DFT results

Q: What does GGA-PBEsol give for MnCd4S4Se [I-4]?
A: The V/N is 24.4 Å3/atom.

Q: What does GGA-PBEsol give for MnY6As2(10-10) [P-62m] (6.7 Å thick layer)?
A: The electronic density of states near the Fermi level (within about 0.2 eV) is 0.985 states/eV per atom and the maximum atom-resolved spin moment is 2.130 μ_B.

Q: What does HSE06 give for Al2GaScO6(10-10) [P-3m1] (5.4 Å thick layer)?
A: The calculated band gap is 3.87 eV.

Task: estimate the rVV10 result for RuMnSe2 [P-4m2].
Answer: V/N 20.7 Å3/atom

Task: estimate the rVV10 result for a Re dopant on an In site (site 2 of 2) in ε-indium(II) selenide (1/16 substitution) (remark: doubtful: the moment doesn't fit the electron count, so bands are partly filled on this k-mesh).
Answer: net spin magnetization integrated over the cell 1.556 μ_B and maximum atom-resolved spin moment 0.804 μ_B

Task: estimate the HISS result for BiSb5Se2Te7 [P3m1].
Answer: calculated width of the largest electronic gap close to EF 0.588 eV and calculated ε(lowest unoccupied) − ε(highest occupied) 0.588 eV

Task: estimate the GGA-PBEsol result for Cd2Na2RbCsO4 [C2].
Answer: mean bond length at the Rb site for 10-fold coordination 3.209 angstrom and mean bond length at the Cs site for 10-fold coordination 3.210 angstrom

Q: What does r2SCAN+SOC give for ZnPdMg3(110) [C2/m] (8.7 Å thick layer) (remark: doubtful: it includes the strain energy of another functional's geometry)?
A: The surface energy γ is 0.93 J/m².

Q: What does PET-MAD-S 1.6 (machine-learned potential) give for BiGaTe2 [R-3m]?
A: The elastic stiffness constant C44 is 38.28 GPa, the Poisson's ratio (Hill) is 0.247, the polycrystalline longitudinal elastic wave velocity vl is 2.893 km s⁻¹, the transverse elastic wave velocity in the polycrystal is 1.677 km s⁻¹ and the elastic-constant Debye temperature TD is 176.5 K.

Task: estimate the r²SCAN result for neutral Li at an interstitial site in Al2Ga5P7 [R3m] (42-atom supercell).
Answer: largest displacement of a host atom 0.066 angstrom

Q: What does BLYP give for SrRhCoSi2 [I-4m2]?
A: The calculated band gap is 0.00 eV.

Task: estimate the r²SCAN result for HgCdSSe(11-20) [P3m1] (4.2 Å thick layer).
Answer: average distance from each atom to its closest neighbor 2.500 angstrom, vertical distance between the film's topmost and bottommost nuclei 2.756 angstrom and separation of the closest pair of atoms 2.464 angstrom

Q: What does MS1 give for a Sn dopant on an Al site (6-fold site) in Al7Ag2Y3 [C2/m] (1/21 substitution) (remark: doubtful: it includes the strain energy of another functional's geometry)?
A: The substitutional energy is 0.21 eV.

Q: What does optB86b-vdW give for a neutral vacant Ag site in Zn2Ag2Ca [I4/mmm] (25-atom simulation cell, with respect to the elemental phases) (remark: doubtful: it includes the strain energy of another functional's geometry)?
A: The E_form is 0.71 eV.

Task: estimate the HSE06 result for a neutral vacant Ga site (site 2 of 4) in Al4Ga4N7P [Cm] (32-atom simulation cell, with respect to the elemental phases) (remark: doubtful: it includes the strain energy of another functional's geometry).
Answer: E_form 6.29 eV

Q: What does HSE06+D3 give for a 2D slab of InAuTe2 [Pccm] (1 layer thick)?
A: The calculated lowest direct bandgap is 2.933 eV.

Q: What does PET-OMat-S (machine-learned potential) give for AlRuMnTi [F-43m]?
A: The polycrystalline longitudinal elastic wave velocity vl is 6.532 km s⁻¹, the transverse elastic wave velocity in the polycrystal is 3.582 km s⁻¹ and the elastic-constant Debye temperature TD is 496.6 K.

Q: What does r2SCAN+SOC give for a neutral Ga antisite on the Hf site in Ga5HfSc2 [I4mm] (64-atom simulation cell, with respect to the elemental phases) (remark: doubtful: it includes the strain energy of another functional's geometry)?
A: The E_form is 1.21 eV.

Task: estimate the HSE06 result for P substituting for As in Sc4AsSe3 [I4/mmm] (1 in 4) (remark: doubtful: it includes the strain energy of another functional's geometry).
Answer: substitutional energy -0.36 eV

Task: estimate the HSE06 result for FeIrMnGa [F-43m].
Answer: electronic density of states near the Fermi level (within about 0.4 eV) 0.495 states/eV per atom, spin polarization ratio near the Fermi energy -38.40 % and maximum atom-resolved spin moment 4.186 μ_B

Task: estimate the LDA result for a neutral vacant Cd site (site 5 of 6) in Cd6SSe3Te2 [Pm] (24-atom simulation cell, with respect to the elemental phases) (remark: doubtful: it includes the strain energy of another functional's geometry).
Answer: E_form 3.16 eV

Task: estimate the GGA-PBEsol result for a neutral vacant Si site in MnTl2SiSe4 [I-42m] (32-atom supercell) (remark: not the ground state).
Answer: calculated ε(lowest unoccupied) − ε(highest occupied) 0.000 eV

Q: What does r²SCAN give for AlHf4P(101) [P4/mcc] (8.2 Å thick layer)?
A: The electronic density of states near the Fermi level (within about 0.2 eV) is 0.724 states/eV per atom.

Q: What does HSE06 give for PtMg2SrSi(100) [I4mm] (6.6 Å thick layer)?
A: The electronic density of states near the Fermi level (within about 0.2 eV) is 0.444 states/eV per atom.

Task: estimate the LDA result for Zn3TiZr2 [P4/mmm].
Answer: electronic density of states near the Fermi level (within about 0.2 eV) 0.350 states/eV per atom

Q: What does r²SCAN give for a neutral Se-on-Mo antisite in MoCu3Se4 [P-43m] (32-atom cell)?
A: The electronic density of states near the Fermi level (within about 0.4 eV) is 0.627 states/eV per atom.

Q: What does HISS give for Hf2NiSi2 [P4/mbm]?
A: The V/N is 15.4 Å3/atom.

Task: estimate the LDA result for a neutral C interstitial in ZrCo3Si2 [P6/mmm] (36-atom cell, from the pure elements) (remark: doubtful: it includes the strain energy of another functional's geometry).
Answer: E_form 1.14 eV

Task: estimate the GGA-PBEsol result for the (110) surface of PtAg5 [P4/mmm] (6.0 Å film).
Answer: workfunction 4.68 eV

Q: What does r²SCAN give for Ga2In3Mg4(100) [C2/m] (9.2 Å thick layer)?
A: The workfunction is 4.04 eV.

Task: estimate the BEEF-vdW result for a slab cut parallel to the (11-20) plane of AISe (thickness ≈ 9 Å, indices referred to the ordered cell).
Answer: electron affinity 4.97 eV

Q: What does GGA-PBEsol give for the (110) surface of V4Fe5Al [P4/mmm] (4.0 Å film) (remark: doubtful)?
A: The total magnetic moment per atom is 0.15 μB/atom.